Calculations on wurtzite ZnO with Na on 16.7% of the cation sites and Al on 16.7% of the cation sites (stress-free, one quasi-random Zn32Na8Al8O48 cell, single domain) with PBEsol (remark: not checked against measurements; the gap is narrow, which makes responses unsure) yield a C11 of 166 GPa, a C12 of 95 GPa, a C13 of 83 GPa, a C33 of 158 GPa and a C44 of 35 GPa.